Computed values

NaLi6Au5 (Immm), (123) surface by r2SCAN meta-GGA → workfunction 3.25 eV
RbKMnCl4 (P21/m) by r²SCAN+U+rVV10 → E_form -1.98 eV atom⁻¹
RbCuO2 (Cmcm) by r²SCAN+U → E_form -1.12 eV atom⁻¹
Hf24Ge7SiO64 (P-42m) by r2SCAN meta-GGA → mean atomic volume 10.8 Å³ per atom
Ni4Ir (I4/m) by r2SCAN meta-GGA → B0 239 GPa
Fe4Al3Si (104) surface (P4/mmm) by r2SCAN meta-GGA → meta-GGA (r2SCAN) adsorption energy for *H -0.43 eV, meta-GGA (r2SCAN) adsorption energy for *S -1.77 eV, r2SCAN-calculated ΔΔE_ads(H − S) 1.34 eV
wolframite-type MnWO4 (010) surface, on: anion by r²SCAN+U → anion-site hydrogen adsorption energy ΔE_ads 0.11 eV
TiS3 (P21/m) by QSGW → minimum direct band gap (QSGW) 1.25 eV [experiment: band gap 1.3 eV]
Nd2ZnPtO6 (P21/c) by HSE06 with spin-orbit coupling where it matters, over all directions (remark: without spin-orbit coupling) → me* 1.24 m_e
V6CrSi (Pm-3), (210) surface by r2SCAN meta-GGA → specific surface energy 2.64 J/m²
CaSn2I6 (R-3m) by G0W0 with spin-orbit coupling → computed energy gap 2.82 eV
Sc2Ge2O7 (Fd-3m) by HSE06 hybrid DFT → computed direct gap Eg^dir 5.74 eV
Ga27Sb26N (P1) by the study of doping limits (r²SCAN, against HSE06's band edges) → n-type Fermi-level pinning position below the conduction band edge 0.57 eV, Fermi-level limit for hole doping, measured upward from the top of the valence band 0.27 eV
TlHoTe2 (R-3m) by HSE06 hybrid DFT (remark: 4f levels left out) → computed energy gap 0.98 eV
Ba3Se2O9 (P63/mmc) by r2SCAN meta-GGA → mean atomic volume 14.1 Å³ per atom
Ti3TaC (C2/m) by r2SCAN meta-GGA → B0 163 GPa
luzonite-type InGa3P4 by DD-r²SCANH with spin-orbit coupling → DD-r²SCANH Eg(min. direct) − Eg(fundamental) 0.00 eV
CdC4HO4N3·2H2O (P21/c) by r²SCAN+rVV10 → B0 29 GPa
MgZrO3 (0001) surface (R-3), slab: large by the study of adsorption in HSE06 (starting from r²SCAN's structures) → E_ads(F) from HSE06 2.023 eV
HfZrOs2 (110) surface (Fm-3m) by r2SCAN meta-GGA → workfunction 4.43 eV
La3CuGeSe7 (10-12) surface (P63) by r2SCAN meta-GGA (remark: may be polar) → specific surface energy 0.60 J/m²
MoS5 (Cmcm) by rev-vdW-DF2 → barrier height for layer gliding 3.84 meV/Å^2, sliding energy barrier (higher value if there are two interlayer gaps) 3.84 meV/Å^2
Al4SiC4 (Pnma) by the study of doping limits (r²SCAN, against HSE06's band edges) → Fermi-level limit for hole doping, measured upward from the top of the valence band 1.14 eV, n-type Fermi-level pinning position below the conduction band edge 0.50 eV
Nb2S3 (10-1) surface (P21/m) by RPBE (remark: on (10−1), next to Nb) → Ea(CO2(g) dissociative adsorption, RPBE) 1.781 eV, dissociative chemisorption energy of CO2 with fragments on neighbouring sites at the RPBE level 0.21 eV, RPBE transition-state energy for CO2 dissociation 1.78 eV
Sr2RuNbO6 (112) surface (P21/c) by r2SCAN meta-GGA → specific surface energy 1.38 J/m²
Sn3WO6 (C2/c) by r²SCAN+rVV10 → magnetization M 0.00 μB/atom
LiWSbO6 (Pna21) by HSE06 hybrid DFT → computed energy gap 4.16 eV
Ge3Te4 (10-14) surface (R-3m) by r²SCAN+D4 (remark: perhaps lowered by a distortion) → specific surface energy 0.31 J/m²
LiCoSn4 (I4/mcm) by GGA-PBEsol → density 7.62 g/cm³, energy relative to competing phases -4 meV per atom, DOS(EF) 0.32 per eV per atom
LaNi2Si2 (112) surface (I4/mmm), ISPIN = 1 by r2SCAN meta-GGA → workfunction 3.83 eV
NiFeV4O12 (P2/m) by r2SCAN meta-GGA → fraction of the Wulff shape covered by the predominant {hkl} family 24 %, Wulff shape flatness 1.399, elongation of the Wulff polyhedron 1.03
BiAl16Sb15O48 (R3) by HSE06 hybrid DFT → computed band-gap energy (incl. SOC) 3.76 eV